First-principles data

Cr2B, thin (010)-oriented layer, slab thickness of about 7 Å
functional: DFT (r2SCAN)
density of states within about 0.2 eV of the Fermi level: 1.035 states/eV per atom

Ti2NiZn5 (I4/mmm), (100) surface, 3.8 Å film
functional: DFT (r2SCAN)
remark: doubtful
spin polarisation near the Fermi level: -27.80 %

La2Pt4GeSi3 (P-4m2), neutral interstitial N, supercell size: 30 atoms
functional: BEEF-vdW
density of states within about 0.4 eV of the Fermi level: 0.431 states/eV per atom

HfCoPt2 (I4/mmm)
functional: PET-OMat-S (machine-learned potential)
remark: without LO-TO splitting
highest zone-center phonon: 169 cm⁻¹

Sr2NbN3 (C2/c), (0 0 1)-oriented surface, thickness t = 18.7 Å
functional: DFT-PBEsol
electron affinity: 2.2 eV

InTaO4 (Pnc2)
functional: hybrid DFT (HSE06)
lattice constant a: 5.236 Å
lattice constant b: 4.797 Å
lattice constant c: 5.767 Å

CrAg8 (I4/mmm)
functional: DFT (r2SCAN)
lattice constant a: 8.693 Å
lattice constant c: 4.099 Å

Na2SrO2 (P-3m1), (11-20)-oriented surface, thickness t = 9.4 Å
functional: hybrid DFT (HSE06)
computed band gap: 2.9 eV